Simulation summary

Task: estimate the r2SCAN+rVV10 result for MnVS4 in C2/m.
Answer: reflectance (450 nm) 36 %, reflectance (550 nm) 38 %, reflectance (633 nm) 39 % and reflectance (650 nm) 39 %